Task: estimate the DFT (r2SCAN) result for Ca$_3$Pd$_2$Si$_4$ in C2/m, monoclinic.
Answer: DOS(E$_F$) 0.48 per eV per atom

Q: What does DFT (r2SCAN) give for Sc$_3$Ni$_2$In in P4/mmm, tetragonal?
A: The DOS(E$_F$) is 0.61 per eV per atom.

Task: estimate the r²SCAN+rVV10 result for AgMgIn$_2$Te$_4$ in Fmm2, orthorhombic.
Answer: DOS(E$_F$) 0.18 per eV per atom

Q: What does DFT (r2SCAN) give for Zr$_2$PdPt in Pmn2$_1$, orthorhombic?
A: The DOS(E$_F$) is 0.66 per eV per atom.

Task: estimate the DFT (r2SCAN) result for EuRh$_2$As$_2$ in I4/mmm, tetragonal.
Answer: DOS(E$_F$) 0.52 per eV per atom

Q: What does DFT (r2SCAN) give for Ba3Ag9Ga2 in Immm?
A: The DOS(E$_F$) is 0.48 per eV per atom.

Task: estimate the DFT (r2SCAN) result for Ta3C2As in P63/mmc.
Answer: DOS(E$_F$) 0.44 per eV per atom

Task: estimate the DFT (r2SCAN) result for YRh$_3$SiB in P$\bar{6}$m2, hexagonal.
Answer: DOS(E$_F$) 0.29 per eV per atom

Q: What does r²SCAN+rVV10 give for Eu$_6$In$_2$NH in Fm$\bar{3}$m, cubic?
A: The DOS(E$_F$) is 1.16 per eV per atom.

Task: estimate the DFT (r2SCAN) result for Ni8Pt2Sn in C2/m.
Answer: DOS(E$_F$) 1.13 per eV per atom

Q: What does DFT (r2SCAN) give for Zr$_3$TaRu$_4$ in Pmmm, orthorhombic?
A: The DOS(E$_F$) is 0.48 per eV per atom.

Task: estimate the DFT (r2SCAN) result for Nb$_{12}$Bi$_3$Sb in Pmmm, orthorhombic.
Answer: DOS(E$_F$) 0.32 per eV per atom

Q: What does DFT (r2SCAN) give for TaPt$_3$ in P6$_3$/mmc, hexagonal?
A: The DOS(E$_F$) is 0.45 per eV per atom.

Q: What does DFT (r2SCAN) give for Ba$_2$Pt$_4$CuSb$_3$ in P$\bar{4}$m2, tetragonal?
A: The DOS(E$_F$) is 0.42 per eV per atom.

Task: estimate the DFT (r2SCAN) result for Mg$_3$Ir$_8$B$_6$ in Fmmm, orthorhombic.
Answer: DOS(E$_F$) 0.16 per eV per atom

Q: What does DFT (r2SCAN) give for TiRhAu in Cmcm, orthorhombic?
A: The DOS(E$_F$) is 0.58 per eV per atom.

Task: estimate the DFT (r2SCAN) result for Sr2Zn7 in R-3m.
Answer: DOS(E$_F$) 0.40 per eV per atom

Task: estimate the DFT (r2SCAN) result for MgPd$_2$In$_6$ in C2/m, monoclinic.
Answer: DOS(E$_F$) 0.39 per eV per atom

Q: What does DFT (r2SCAN) give for Zn2Ga3Al6 in R-3m?
A: The DOS(E$_F$) is 0.34 per eV per atom.

Q: What does r²SCAN+rVV10 give for AgCuCdSnSe$_4$ in I$\bar{4}$, tetragonal?
A: The DOS(E$_F$) is 0.003 per eV per atom.

Task: estimate the DFT (r2SCAN) result for Y$_4$Ni$_2$Pd in I$\bar{4}$2d, tetragonal.
Answer: DOS(E$_F$) 0.58 per eV per atom

Q: What does DFT (r2SCAN) give for La$_2$CoNi$_3$Si$_4$ in P$\bar{4}$m2, tetragonal?
A: The DOS(E$_F$) is 0.56 per eV per atom.

Q: What does DFT (r2SCAN) give for Y$_2$PtZn$_3$ in Pmm2, orthorhombic?
A: The DOS(E$_F$) is 0.55 per eV per atom.

Task: estimate the DFT (r2SCAN) result for Hf5Mn4Pd in P4/mmm.
Answer: DOS(E$_F$) 0.58 per eV per atom

Q: What does DFT (r2SCAN) give for Sr$_2$MgZn$_3$Sn$_4$ in P$\bar{4}$m2, tetragonal?
A: The DOS(E$_F$) is 0.22 per eV per atom.

Task: estimate the DFT (r2SCAN) result for Ca$_4$PtAu in P4/mmm, tetragonal.
Answer: DOS(E$_F$) 0.41 per eV per atom

Q: What does DFT (r2SCAN) give for Hf$_2$ZrNiPd$_3$As$_4$ in Pm, monoclinic?
A: The DOS(E$_F$) is 0.11 per eV per atom.

Task: estimate the DFT (r2SCAN) result for PdPt$_9$Ga$_2$ in P4/mmm, tetragonal.
Answer: DOS(E$_F$) 0.90 per eV per atom

Q: What does DFT (r2SCAN) give for W$_2$CoB$_2$ in Immm, orthorhombic?
A: The DOS(E$_F$) is 0.47 per eV per atom.

Task: estimate the DFT (r2SCAN) result for RuPd4Pt15 in P4/mmm.
Answer: DOS(E$_F$) 1.63 per eV per atom

Task: estimate the DFT (r2SCAN) result for Mg$_4$PtAu in R$\bar{3}$m, rhombohedral.
Answer: DOS(E$_F$) 0.33 per eV per atom

Q: What does DFT (r2SCAN) give for ZrCu$_2$Al$_2$ in I4/mmm, tetragonal?
A: The DOS(E$_F$) is 0.48 per eV per atom.